## purple plague (AuAl2)
MN12-SX results
density of states within about 0.2 eV of the Fermi level: 0.272 states/eV per atom
mean Fermi velocity: 12.13 10⁵ m/s

## ScHfRuPt (F-43m), on the lattice of ScHfRuCo
r2SCAN+rVV10 results
density of states within about 0.2 eV of the Fermi level: 0.649 states/eV per atom
mean Fermi velocity: 4.958 10⁵ m/s

## TiCu2Ga (P6_3/mmc)
HSE results
density of states within about 0.2 eV of the Fermi level: 0.298 states/eV per atom

## LaYGa2 (P4/mmm)
WC results
density of states within about 0.2 eV of the Fermi level: 0.530 states/eV per atom
mean Fermi velocity: 4.078 10⁵ m/s